Calculated properties

1. rhombohedral Y3ErCs4Se8 (R-3m): r2SCAN+rVV10 nearest neighbours (Er–Se) 2.86 Å, nearest neighbours (Y–Se) 2.88 Å, nearest neighbours (Cs–Se) 3.55 Å
2. orthorhombic NiTi3O (Cmcm): DFT-r2SCAN colour CIELAB (L*) 78, colour CIELAB (a*) 3, colour CIELAB (b*) 5, colour CIELAB (C*) 6